Calculated properties

r2SCAN+rVV10 predicts that Si2Cl6 adsorbed on amorphous HfO2 with 6.7 F per nm² (coverage 0.84 per nm², reacted: split into Si2FCl5 (with F from the surface, on Hf) and Cl (on Hf), 1 Si-Cl bond opened) (remark: not checked against measurements; one small patch, and a learned potential made the glass; the surface is metastable, as it has a lower form; other products may be lower) has a reactive adsorption energy from the gas (negative if exothermic) of -1.21 eV.
PBE0-D3(BJ) on r2SCAN+rVV10 geometries predicts that the reaction Ge-Ge + H2 → Ge-H + H-Ge of one molecule with one Ge-Ge bond in GeSe (amorphous) (cleaving one typical 2.55 Å bond, attacked Ge center with 2 Se and 2 Ge ligands, leaving Ge with 3 Se and 1 Ge, angles to the bond at the leaving atom 105°, 115° and 132°) (remark: barely checked against measurements; a learned potential made the glass; other bonds change too; probably about 0.2 eV too low, to judge by coupled cluster on molecules; a higher saddle may lie on the way) has an activation barrier (from the molecule's lowest state beside the bond) of 1.34 eV.
r²SCAN gives orthorhombic ZrSi₂ (space group No. 63) (C49 structure with c < a < b, stretched along [100], all other stresses fully relaxed) a transverse strain (perpendicular to the load and to [010], at 1% tensile strain) of -0.2 %, a transverse strain (perpendicular to the load and to [010], at 2.5% tensile strain) of -0.5 %, a transverse strain (perpendicular to the load and to [010], at 5% tensile strain) of -1.1 % and a transverse strain (perpendicular to the load and to [010], at 7.5% tensile strain) of -1.7 %.
DD-r2SCAN gives a Si–vacancy defect pair (Si_{Hf}–V_{O}) in HfZrO₄ (space group No. 7) (at an O site coordinated by 2 Hf and 1 Zr (mean distance 2.11 Å), magnetic moment 0 μB in charge state 0 and 1 μB in charge state -1, metastable configuration in charge state 0) (remark: one vibration describes it poorly; the host also self-traps holes; such values missed their lab check) an emission width at 0 K (hole capture at charge -1) of 0.41 eV.